## amorphous InGaZnO_x (In/Ga/Zn molar ratio 1/3/6), random O atom, defect-free
r2SCAN with a full core hole results
remark: such values missed their lab check; a learned potential made the glass
scatter (1σ) of the centroid of the O K-edge absorption (over 32 sites): 0.17 eV
centroid of the O K-edge absorption (over 528 to 548 eV, with 1 eV broadening, calibrated to ZnO's measured peak, mean over the 4 sites where it's bonded to 2 Ga and 1 Zn): 538.66 eV
centroid of the O K-edge absorption (over 528 to 548 eV, with 1 eV broadening, calibrated to ZnO's measured peak, mean over the 3 sites where it's bonded to 1 Ga and 2 Zn): 538.76 eV
centroid of the O K-edge absorption (over 528 to 548 eV, with 1 eV broadening, calibrated to ZnO's measured peak, mean over the 5 sites where it's bonded to 1 Ga and 3 Zn): 538.64 eV
centroid of the O K-edge absorption (over 528 to 548 eV, with 1 eV broadening, calibrated to ZnO's measured peak, mean over the 6 sites where it's bonded to 1 In, 1 Ga and 2 Zn): 538.54 eV
centroid of the O K-edge absorption (over 528 to 548 eV, with 1 eV broadening, calibrated to ZnO's measured peak, mean over the 3 sites where it's bonded to 1 In and 3 Zn): 538.73 eV